Simulation summary

r2SCAN+D3(BJ)-ATM run on monoclinic Sr3Cd2P4 (C2/m, #12), (010) slab, 8.6-Å-thick slab finished: VBM depth below vacuum = 3.2 eV
r2SCAN+rVV10 run on clinopyroxene magnesium metagermanate (C2/c, #15), Pt atom occupying a Mg lattice site (site 1 of 2), 1/8 substitution finished: energy of substitution = 8.0 eV
r2SCAN+rVV10 run on ZrCoSi (P4/nmm) finished: formation enthalpy = -0.8 eV atom⁻¹
PET-MAD-S 1.6 (machine-learned potential) run on NbRuGe (P-6m2), neutral Ru-on-Nb antisite, 36-atom cell, from the pure elements finished: E_form = 1.4 eV
GGA-PBEsol run on NbIrCo4 (F-43m), neutral C interstitial, 24-atom cell, from the pure elements finished: E_form = 1.6 eV
optB88-vdW run on tetragonal BaPtGa3 (I4mm, #107), (100) slab, 11.2-Å-thick slab finished: work function Φ = 3.7 eV
MS0 run on orthorhombic ScZr2In3 (Cmmm, #65), (100) slab, 4.4-Å-thick slab finished: DOS within ~0.2 eV of E_F = 1.618 states/eV per atom
GGA-PBEsol run on tetragonal CoInSn (P4/mbm, #127) finished: DOS within ~0.4 eV of E_F = 0.744 states/eV per atom